DFT results

triclinic AgSbCl4 [#2]; PBE+D3 (remark: doubtful: it includes the strain energy of another functional's geometry); formation energy per atom -0.60 eV/atom
NiAg2 [Immm]; PET-OMat-S (machine-learned potential); formation energy per atom 0.21 eV/atom
orthorhombic ZrO2 (zirconium dioxide) [#29]; PBEsol; formation energy per atom -3.55 eV/atom [lab value: ZrO2 (baddeleyite, P21/c): formation enthalpy -1100.6 kJ/mol]
orthorhombic Tl2ClBr [#38]; PBEsol; formation energy per atom -0.92 eV/atom
trigonal In2NP [#156]; PBE; formation energy per atom 0.10 eV/atom
tetragonal Ru3Ni2 [#123]; revTPSS (remark: doubtful: it includes the strain energy of another functional's geometry); formation energy per atom 0.19 eV/atom
orthorhombic SrAl2ZrO6 [#44]; r2SCAN (remark: doubtful: it includes the strain energy of another functional's geometry); formation energy per atom -3.38 eV/atom
monoclinic Li2GaAlO4 [#7]; PBE (remark: doubtful: it includes the strain energy of another functional's geometry); formation energy per atom -2.36 eV/atom